Crystal & Space group & Method & net magnetization [μ_B/atom] \\
\hline
TlInCl6 & P312, no. 149 & r2SCAN+rVV10 & 0.00 \\
zirconium nitride fluoride & P21/m, no. 11 & r2SCAN+rVV10 & 0.00 \\
Ca3AsO & Pm-3m & r2SCAN meta-GGA & 0.00 \\
ThPt2Al3 & P6/mmm, no. 191 & r2SCAN meta-GGA & 0.00 \\
HfNH & R-3m, no. 166 & r2SCAN+rVV10 & 0.00 \\
MgNi2In2Sn & R3m, no. 160 & r2SCAN meta-GGA & 0.00 \\
platinum digermanide & Pnnm, no. 58 & r2SCAN+rVV10 & 0.00 \\
Ni2ZnGe2 & P-3m1 & r2SCAN meta-GGA & 0.00 \\